{"formula": "LaFeGe2", "sg": "P-1", "xc": "r2SCAN", "unscreened plasma frequency [eV]": 1.97, "root mean square (RMS) electron velocity on the Fermi surface [×10⁵ m/s]": 2.77, "λ × ρ0 [×10⁻¹⁶ Ω m²]": 38.2, "minimum plasma frequency [eV]": 1.54, "highest plasma frequency ωp in any direction [eV]": 2.20, "ρ0λ along the best axis [×10⁻¹⁶ Ω m²]": 30.5}
{"formula": "IrIn3F", "sg": "Cmmm, no. 65", "xc": "r²SCAN+rVV10", "unscreened plasma frequency [eV]": 4.63, "root mean square (RMS) electron velocity on the Fermi surface [×10⁵ m/s]": 8.65, "λ × ρ0 [×10⁻¹⁶ Ω m²]": 21.3, "minimum plasma frequency [eV]": 4.49, "highest plasma frequency ωp in any direction [eV]": 4.82, "ρ0λ along the best axis [×10⁻¹⁶ Ω m²]": 19.9}
{"formula": "CrPd2Pt", "sg": "P4/mmm, no. 123", "xc": "r2SCAN", "unscreened plasma frequency [eV]": 5.17, "root mean square (RMS) electron velocity on the Fermi surface [×10⁵ m/s]": 3.51, "λ × ρ0 [×10⁻¹⁶ Ω m²]": 7.38, "minimum plasma frequency [eV]": 5.06, "highest plasma frequency ωp in any direction [eV]": 5.38, "ρ0λ along the best axis [×10⁻¹⁶ Ω m²]": 6.70}
{"formula": "Hf8ON2", "sg": "C2/m, no. 12", "xc": "r2SCAN", "unscreened plasma frequency [eV]": 2.48, "root mean square (RMS) electron velocity on the Fermi surface [×10⁵ m/s]": 3.05, "λ × ρ0 [×10⁻¹⁶ Ω m²]": 26.5, "minimum plasma frequency [eV]": 2.39, "highest plasma frequency ωp in any direction [eV]": 2.60, "ρ0λ along the best axis [×10⁻¹⁶ Ω m²]": 24.5}
{"formula": "CaCo2Ga", "sg": "R-3m, no. 166", "xc": "r2SCAN", "unscreened plasma frequency [eV]": 4.68, "root mean square (RMS) electron velocity on the Fermi surface [×10⁵ m/s]": 6.72, "λ × ρ0 [×10⁻¹⁶ Ω m²]": 16.7, "minimum plasma frequency [eV]": 0.99, "highest plasma frequency ωp in any direction [eV]": 5.68, "ρ0λ along the best axis [×10⁻¹⁶ Ω m²]": 11.4}
{"formula": "La2Pt4In3Sn", "sg": "P-4m2, no. 115", "xc": "r2SCAN", "unscreened plasma frequency [eV]": 4.09, "root mean square (RMS) electron velocity on the Fermi surface [×10⁵ m/s]": 5.11, "λ × ρ0 [×10⁻¹⁶ Ω m²]": 15.7, "minimum plasma frequency [eV]": 2.93, "highest plasma frequency ωp in any direction [eV]": 4.56, "ρ0λ along the best axis [×10⁻¹⁶ Ω m²]": 12.3}
{"formula": "Mg16Al12Si", "sg": "Cm", "xc": "r2SCAN", "unscreened plasma frequency [eV]": 3.69, "root mean square (RMS) electron velocity on the Fermi surface [×10⁵ m/s]": 5.36, "λ × ρ0 [×10⁻¹⁶ Ω m²]": 21.6, "minimum plasma frequency [eV]": 3.56, "highest plasma frequency ωp in any direction [eV]": 3.92, "ρ0λ along the best axis [×10⁻¹⁶ Ω m²]": 19.6}
{"formula": "YFeB2", "sg": "Pnma", "xc": "r2SCAN", "unscreened plasma frequency [eV]": 1.06, "root mean square (RMS) electron velocity on the Fermi surface [×10⁵ m/s]": 1.41, "λ × ρ0 [×10⁻¹⁶ Ω m²]": 71.1, "minimum plasma frequency [eV]": 0.88, "highest plasma frequency ωp in any direction [eV]": 1.20, "ρ0λ along the best axis [×10⁻¹⁶ Ω m²]": 52.9}
{"formula": "LaCoSn5", "sg": "P4/mmm, no. 123", "xc": "r2SCAN", "unscreened plasma frequency [eV]": 3.67, "root mean square (RMS) electron velocity on the Fermi surface [×10⁵ m/s]": 5.57, "λ × ρ0 [×10⁻¹⁶ Ω m²]": 22.2, "minimum plasma frequency [eV]": 2.89, "highest plasma frequency ωp in any direction [eV]": 4.00, "ρ0λ along the best axis [×10⁻¹⁶ Ω m²]": 19.2}
{"formula": "Zr3Ir2Pd", "sg": "Cmmm", "xc": "r2SCAN", "unscreened plasma frequency [eV]": 4.79, "root mean square (RMS) electron velocity on the Fermi surface [×10⁵ m/s]": 4.51, "λ × ρ0 [×10⁻¹⁶ Ω m²]": 10.6, "minimum plasma frequency [eV]": 4.00, "highest plasma frequency ωp in any direction [eV]": 5.33, "ρ0λ along the best axis [×10⁻¹⁶ Ω m²]": 8.25}
{"formula": "Ba2AlBi2", "sg": "Ibam, no. 72", "xc": "r²SCAN+rVV10", "unscreened plasma frequency [eV]": 2.10, "root mean square (RMS) electron velocity on the Fermi surface [×10⁵ m/s]": 3.57, "λ × ρ0 [×10⁻¹⁶ Ω m²]": 42.4, "minimum plasma frequency [eV]": 1.82, "highest plasma frequency ωp in any direction [eV]": 2.43, "ρ0λ along the best axis [×10⁻¹⁶ Ω m²]": 37.5}
{"formula": "MnInCr4Se8", "sg": "F-43m, no. 216", "xc": "r2SCAN", "unscreened plasma frequency [eV]": 1.61, "root mean square (RMS) electron velocity on the Fermi surface [×10⁵ m/s]": 2.28, "λ × ρ0 [×10⁻¹⁶ Ω m²]": 50.0, "current spin polarisation P [%]": 41}
{"formula": "Yb3Ag2Al7", "sg": "R-3m, no. 166", "xc": "r2SCAN", "unscreened plasma frequency [eV]": 3.60, "root mean square (RMS) electron velocity on the Fermi surface [×10⁵ m/s]": 3.99, "λ × ρ0 [×10⁻¹⁶ Ω m²]": 16.2, "minimum plasma frequency [eV]": 2.61, "highest plasma frequency ωp in any direction [eV]": 4.00, "ρ0λ along the best axis [×10⁻¹⁶ Ω m²]": 13.2}
{"formula": "LaMgIn", "sg": "Imma, no. 74", "xc": "r2SCAN", "unscreened plasma frequency [eV]": 3.41, "root mean square (RMS) electron velocity on the Fermi surface [×10⁵ m/s]": 4.89, "λ × ρ0 [×10⁻¹⁶ Ω m²]": 22.3, "minimum plasma frequency [eV]": 2.67, "highest plasma frequency ωp in any direction [eV]": 3.75, "ρ0λ along the best axis [×10⁻¹⁶ Ω m²]": 19.2}
{"formula": "hcp Pd", "sg": "P63/mmc", "xc": "r2SCAN", "unscreened plasma frequency [eV]": 6.65, "root mean square (RMS) electron velocity on the Fermi surface [×10⁵ m/s]": 4.34, "λ × ρ0 [×10⁻¹⁶ Ω m²]": 6.06, "minimum plasma frequency [eV]": 6.48, "highest plasma frequency ωp in any direction [eV]": 6.99, "ρ0λ along the best axis [×10⁻¹⁶ Ω m²]": 5.94, "lab value": "Pd (Fm-3m): plasma energy = 5.5 eV"}
{"formula": "SrMg9Ga2", "sg": "I4_1/amd, no. 141", "xc": "r2SCAN", "unscreened plasma frequency [eV]": 3.29, "root mean square (RMS) electron velocity on the Fermi surface [×10⁵ m/s]": 4.38, "λ × ρ0 [×10⁻¹⁶ Ω m²]": 21.8, "minimum plasma frequency [eV]": 3.08, "highest plasma frequency ωp in any direction [eV]": 3.68, "ρ0λ along the best axis [×10⁻¹⁶ Ω m²]": 18.5}
{"formula": "C15 LuFe2", "sg": "Fd-3m, no. 227", "xc": "r2SCAN", "unscreened plasma frequency [eV]": 3.77, "root mean square (RMS) electron velocity on the Fermi surface [×10⁵ m/s]": 2.87, "λ × ρ0 [×10⁻¹⁶ Ω m²]": 13.0, "current spin polarisation P [%]": 34}
{"formula": "Rh2PtGa3", "sg": "P-3m1", "xc": "r2SCAN", "unscreened plasma frequency [eV]": 5.05, "root mean square (RMS) electron velocity on the Fermi surface [×10⁵ m/s]": 4.12, "λ × ρ0 [×10⁻¹⁶ Ω m²]": 11.2, "minimum plasma frequency [eV]": 4.82, "highest plasma frequency ωp in any direction [eV]": 5.16, "ρ0λ along the best axis [×10⁻¹⁶ Ω m²]": 10.8}
{"formula": "Ca3Mg4Pd4", "sg": "Immm, no. 71", "xc": "r2SCAN", "unscreened plasma frequency [eV]": 4.05, "root mean square (RMS) electron velocity on the Fermi surface [×10⁵ m/s]": 5.73, "λ × ρ0 [×10⁻¹⁶ Ω m²]": 18.8, "minimum plasma frequency [eV]": 3.56, "highest plasma frequency ωp in any direction [eV]": 4.49, "ρ0λ along the best axis [×10⁻¹⁶ Ω m²]": 15.4}
{"formula": "Ca2Pd3AuAl4", "sg": "P-4m2", "xc": "r2SCAN", "unscreened plasma frequency [eV]": 5.04, "root mean square (RMS) electron velocity on the Fermi surface [×10⁵ m/s]": 6.30, "λ × ρ0 [×10⁻¹⁶ Ω m²]": 13.0, "minimum plasma frequency [eV]": 4.19, "highest plasma frequency ωp in any direction [eV]": 5.42, "ρ0λ along the best axis [×10⁻¹⁶ Ω m²]": 11.0}
{"formula": "SrMg2Al", "sg": "Cmcm, no. 63", "xc": "r2SCAN", "unscreened plasma frequency [eV]": 3.56, "root mean square (RMS) electron velocity on the Fermi surface [×10⁵ m/s]": 5.32, "λ × ρ0 [×10⁻¹⁶ Ω m²]": 22.1, "minimum plasma frequency [eV]": 2.83, "highest plasma frequency ωp in any direction [eV]": 4.14, "ρ0λ along the best axis [×10⁻¹⁶ Ω m²]": 17.8}
{"formula": "Cr3Rh4Ir", "sg": "I4/mmm, no. 139", "xc": "r2SCAN", "unscreened plasma frequency [eV]": 4.88, "root mean square (RMS) electron velocity on the Fermi surface [×10⁵ m/s]": 4.08, "λ × ρ0 [×10⁻¹⁶ Ω m²]": 9.02, "minimum plasma frequency [eV]": 3.32, "highest plasma frequency ωp in any direction [eV]": 5.50, "ρ0λ along the best axis [×10⁻¹⁶ Ω m²]": 7.03}
{"formula": "Au6GaSn2", "sg": "C2/m, no. 12", "xc": "r2SCAN", "unscreened plasma frequency [eV]": 5.63, "root mean square (RMS) electron velocity on the Fermi surface [×10⁵ m/s]": 9.47, "λ × ρ0 [×10⁻¹⁶ Ω m²]": 15.2, "minimum plasma frequency [eV]": 4.82, "highest plasma frequency ωp in any direction [eV]": 6.02, "ρ0λ along the best axis [×10⁻¹⁶ Ω m²]": 13.2}
{"formula": "Ca8Pt2Sn", "sg": "C2/m", "xc": "r2SCAN", "unscreened plasma frequency [eV]": 2.38, "root mean square (RMS) electron velocity on the Fermi surface [×10⁵ m/s]": 3.80, "λ × ρ0 [×10⁻¹⁶ Ω m²]": 34.6, "minimum plasma frequency [eV]": 1.74, "highest plasma frequency ωp in any direction [eV]": 2.87, "ρ0λ along the best axis [×10⁻¹⁶ Ω m²]": 24.0}